[r2SCAN] TiN on 2.2 nm HfO2 and 0.7 nm SiO2, cap plane with 1 Sc, contact plane with 4 W, second plane with 2 O: threshold voltage = 0.142 V, log10 gate leakage = -4.96 A/cm², channel sheet density Ns = 8.07 10¹²/cm², effective workfunction = 4.35 eV